Computed values

- amorphous In-Ga-Zn oxide (In:Ga:Zn = 2:1:3), O atom (bonded to 2 In and 2 Zn at 1.97 to 2.23 Å), defect-free, quenched sample 5: HSE06 on r²SCAN geometries (remark: such values missed their lab check; a learned potential made the glass; the sign means little, as η is near 1) C_Q (e²qQ/h) of ¹⁷O -1.14 MHz
- ZnGaInO₄ in P2/m, W-vacancy pair (W_In–V_Ga), Ga and Zn ordered in rows, charge -1, spin 1/2, on the In site with 6 O at a mean 2.19 Å, about C1 symmetry, nucleus: W with 6 O at 1.80 to 2.10 Å, part of the defect and with the most spin: PBEsol on HSE06 geometries (remark: sensitive to the k-mesh) spin density integrated over the atom's Voronoi cell 0.664 electrons
- 4H-SiC, vanadium replacing Si, minimum-energy configuration at every charge state: HSE06 hybrid DFT (remark: not checked against measurements) relaxation volume for q = +1, E_F at the VBM 1.9 Å3, Ω_rel for q = +1 with E_F at the conduction-band minimum 2.2 Å3, biaxial strain coefficient of the formation energy ((001) plane, tensile strain positive) in charge state +1, Fermi energy at the valence-band maximum -91 meV/%, strain derivative of the defect formation energy under uniaxial tension along [100], charge state +1, Fermi level at the VBM -36 meV/%
- AlTa₂C in P6₃/mmc, vacancy-mediated migration of Sn, substitutional on the Al site, paired with V_Al: PBEsol on r²SCAN geometries (remark: the same calculation in r2SCAN missed its lab check) E_a for diffusion at constant c_v 0.40 eV
- Al on Si's site near the interface of SiO2 on the polar faces of 4H-SiC, 3.2 Å into the 4H-SiC from interface 1, the Si face, (0001), of 4H-SiC against SiO2, at a site bonded to 4 C: HSE06 hybrid DFT (remark: one site in one model; a charge may be bound only by the small cell; this method missed its lab check) E_opt(0 → -1) above E_V of 4H-SiC 0.36 eV, E_relax after vertical transition (0 → -1) 0.19 eV, mass-weighted atomic displacement on charge capture or emission, ΔQ (0/-1) 0.7 amu^½ Å
- wurtzite ZnO, Ag-Li pair (Ag_Zn–Liᵢ), charge +1, spin 1/2, about Cs symmetry, nucleus: O with 4 Zn at 1.94 to 1.98 Å, 4.55 Å from the atom with the most spin: DD-PBE0 on HSE06 geometries isotropic hyperfine parameter a for ¹⁷O -1.81 MHz, ¹⁷O anisotropic HFCC A_aniso (A∥ = A_iso + 2A_aniso) -1.93 MHz, ¹⁷O quadrupole coupling constant 0.21 MHz, spin density integrated over the atom's Voronoi cell 0.010 electrons
- diffusion of In along the coincidence interface between Ir(111) and Ti-terminated TiN(111), 16:13 surface unit cells, twist angle 13.9°, in-plane strain in TiN of 0.8% and 0.8%: DFT (PBEsol) (remark: the same calculation in r2SCAN missed its lab check; an idealized interface; metastable, as the host can rebuild around the defect) E_m of the In–vacancy complex on Ir sites, ∥ [1̄01] 2.69 eV, E_m of the In–vacancy complex on Ir sites, ∥ [12̄1] 2.69 eV
- α-cristobalite SiO₂(101) surface with 4.9 single silanol groups per nm², band of the N-N stretch of NH bonded to Hf and N (mixed with the symmetric N-C stretch of CH3 bonded to N; rock of CH3 bonded to N; one mode per cell) at the reacting site after the step O-HfCl3* + Me2NNH2 → O-HfCl2(NHNMe2)* + HCl (earlier: HfCl4 binds at O-H and loses Cl as HCl), 1.6 nm² surface cell: rev-vdW-DF2 (remark: not checked against measurements; the product may have lower forms) I_IR per cell (E ⊥ surface) 28 km/mol
- bixbyite In2O3 in Ia-3, N on O's site next to Zn on In's site, charge +1, spin 1/2, on the In site with 6 O at a mean 2.19 Å, about C1 symmetry, nucleus: In with 5 O at 2.12 to 2.24 Å and 1 N at 2.29 Å, 2.29 Å from the atom with the most spin: r²SCAN on HSE06 geometries (remark: the sign means little, as η is near 1) quadrupolar coupling constant C_Q of ¹¹⁵In -105 MHz
- RuAl(110)/Pca2_1-Hf₀.₅Zr₀.₅O₂(001)/RuAl(110) heterostructure under short-circuit boundary conditions, 8 cation planes thick, ordered alloy, CsCl-type RuAl strained to fit the film, abrupt single-domain model, polarization counted from cubic fluorite, with 1/2 N added for each outermost cation at its top interface: spin-polarized r²SCAN+rVV10 on geometries relaxed without spin (remark: not checked against measurements) energy per unit area for upward polarization relative to downward -0.25 J m-2
- decomposition of surface-bound Pt(CH₃) to surface-bound Pt(CH₂) and hydrogen adatom on Pt(111): rev-vdW-DF2 (remark: the barrier may be too low, as DFT didn't follow the whole path) C-H separation at the saddle point for the dissociating bond 1.44 angstrom, rigid-slab imaginary frequency at the first-order saddle point, given as a positive number 757 cm^-1, net charge on the adsorbate at the saddle point (Bader partitioning) 0.09 e, ZPVE correction to the forward barrier height -0.10 eV
- activated complex through which VCl₄ and Si₂H₆ exchange ligands in the gas phase to form VHCl₃ and SiH₃SiH₂Cl, reaction path with spin multiplicity 2: ωB97X-D3(BJ) breaking V–Cl bond length 2.38 angstrom, MBO of the breaking V–Cl bond 0.67, breaking Si–H bond length 1.75 angstrom, MBO of the breaking Si–H bond 0.32, r_V–H (forming bond) 1.65 angstrom, Mayer bond order (MBO) of the V–H bond being formed 0.59